crystal & system & functional & remark & ¹¹⁵In quadrupolar coupling constant C_Q [MHz] \\
\hline
amorphous InGaZnO$_4$ with a low mass density of 5.53 g cm⁻³ & In atom (bonded to 5 O; 2.97 Å from the defect) at an O vacancy holding one H (charge -1; as H on metal; the missing O was bonded to 3 In and 1 Ga; nearest metals Ga at 2.0 Å, In at 2.2 Å, In at 2.3 Å, In at 2.7 Å and In at 3.0 Å) & HSE06 on r²SCAN geometries & such values missed their lab check, which had only other elements; a learned potential made the glass; metals trap two of the electrons, and in HSE06 such forms are almost never as stable as charge +1 & 171 \\